DFT results

crystal & system & theory & remark & O-H distance in the transition state (breaking bond) [Å] & magnitude of the transition state's imaginary frequency (rigid slab) [cm-1] & net Bader charge on the adsorbate in the transition state [e] & zero-point correction to the forward barrier [eV] \\
\hline
HCOOH* → HCOO* + H* on Mo(110) precovered with 10.7 O/nm² & slab area 1.12 × 10⁻¹⁴ cm² per cell & rev-vdW-DF2 & the layer has a lower arrangement that the search missed; counts from the reactant's rearranged layer; the top may be too high, as its layer is in a higher form than the reactant's & 1.33 & 1150 & -0.39 & -0.16 \\